Computed values

With r2SCAN+SOC, we obtain for a (0001)-oriented trigonal Mg$_{6}$IrPd$_{2}$ surface [P-3m1, no. 164] (8.5 Å film) (remark: doubtful) an electronic DOS in a window of about ±0.2 eV centered on the Fermi energy of 0.385 states/eV per atom. Calculations on the (100) face of vanadium titanium molybdenum oxide V2TiMoO8 [Cmm2] (d_slab = 9.7 Å) with r²SCAN yield an electronic DOS in a window of about ±0.2 eV centered on the Fermi energy of 0.222 states/eV per atom and a largest single-site spin moment (m$_{max}$) of 1.501 μ_B.